Computed values

interstitial H near the interface of Si3N4 on the polar faces of Al0.25Ga0.75N (1.4 Å into the amorphous Si3N4 from interface 1, the metal face, (0001), of Al0.25Ga0.75N against Si3N4, bonded to 1 N at charge +1, bonded to 1 Si at charge -1) was studied in r2SCAN meta-GGA (remark: one site in one model; a metastable level in HSE06; the defect moves or rebonds away from this site; the H stays a proton, with its electrons on the stack's own atoms; the same calculation in HSE06 missed its lab check), where its trap energy E_T − E_V for the 0/-1 transition, with respect to the Al0.25Ga0.75N valence band equals 1.53 eV.
V_N near the Al2O3/Al0.25Ga0.75N(0001) interface (depth 1.5 Å in Al0.25Ga0.75N from interface 1 (Ga-polar (0001) Al0.25Ga0.75N/Al2O3), site with 1 Al and 3 Ga neighbours) was studied in HISS (remark: one site in one model; the defect moves or rebonds away from this site; not converged with the cell's size; the same calculation in HSE06 missed its lab check), where its trap energy E_T − E_V for the +3/+1 transition, with respect to the Al0.25Ga0.75N valence band equals 2.09 eV.
an N dangling bond (backed by three Ga) near the interface of SiO2 on the polar faces of Al0.25Ga0.75N (1.1 Å deep in Al0.25Ga0.75N, interface 2, N-face (000-1) Al0.25Ga0.75N/SiO2) was studied in r2SCAN meta-GGA (remark: one site in one model; one charge is only metastable; the defect moves or rebonds away from this site; not converged with the cell's size; the same calculation in HSE06 failed its lab check on Si and SiC), where its trap energy E_T − E_V for the +1/0 transition, with respect to the Al0.25Ga0.75N valence band equals -0.63 eV.